Calculated properties

At the DFT (r2SCAN) level, Ga2Pd13 (space group P-1, no. 2) shows an adsorption energy of H by r2SCAN of -0.69 eV, an adsorption energy of S by r2SCAN of -1.85 eV and an adsorption energy of H less that of S by r2SCAN of 1.17 eV.

According to r²SCAN+rVV10, BaPSn (space group P4/nmm, no. 129) has a formation energy of -0.88 eV per atom.

According to r²SCAN+rVV10, AuBr6Cs2Cu (space group I4/mmm, no. 139) has an elongation of the equilibrium shape of 1.01, a flatness of the equilibrium shape of 1, a mean surface energy of the equilibrium shape of 0.24 J/m², a formation energy of a 5 nm particle of -1.021 eV per atom, a sphericity of the equilibrium shape of 0.93 and a share of the equilibrium shape on {001} of 1.1 %.

At the band alignment in G0W0 (on r²SCAN's bands) level, the (110) surface of KAlTe2 (space group I4/mcm) (remark: about 2.2 eV more on a face of like energy) shows an ionisation energy by G0W0 of 4.41 eV, an electron affinity by G0W0 of 1.33 eV and a margin for making oxygen at pH 7 by G0W0 of -0.85 eV.

According to DFT (r2SCAN), Ir2Sn2Sr3 (space group Pbcm, no. 57) has a density of 7.78 g/cm³, an energy above competing phases of 14 meV/atom, a cohesive energy of 4.35 eV/atom and a states at Fermi level of 0.38 per eV per atom.

At the DFT (r2SCAN) level, LaAuCd (space group P-62m) shows a magnetic moment of 0.00 μB per atom.

At the DFT-LDA level, Ti3Ge (space group I-4) shows a volume of 15.7 Å³ per atom.

According to r²SCAN+rVV10, potassium tetraselenoantimonate (space group R3c, no. 161) has a magnetic moment of 0.00 μB per atom.

According to DFT (r2SCAN), Zr5AuSb3 (space group P63/mcm) has a volume of 21.5 Å³ per atom.

According to a search for hops corrected in HSE06 (with a learned potential, which alone relaxed some or all structures), Sr3In2O6 (space group Pmc21) (ion: Cu, by: interstitial, directions: 1) has a migration barrier for interstitial Cu along the easiest path, by HSE06 of 1.248 eV.

According to hybrid DFT (HSE06), natisite-type lithium vanadyl silicate has a formation energy of -2.66 eV per atom.

According to r²SCAN+rVV10, rock-salt barium telluride (space group Fm-3m, no. 225) has a formation energy of -2.11 eV per atom. Measurements on it find a formation enthalpy of -269.6 kJ/mol, or -1.397 eV/atom.

According to DFT (r2SCAN), Er2O6W (space group P2/c, no. 13) has a formation energy of -3.37 eV per atom.

At the r²SCAN+rVV10 level, Hf2NbTe2 (space group I4/mmm, no. 139) shows a shear modulus of 38 GPa and a Young's modulus of 95 GPa.

At the a fit to the RPA's screening (on r²SCAN's bands) level, AgCu2TaSe4 (space group P-42m) shows an inverse range of the screening of 1.22 Å⁻¹.

According to DFT (r2SCAN), Be3Co(111) surface (space group P4/mmm, no. 123) has a surface energy of 2.23 J/m².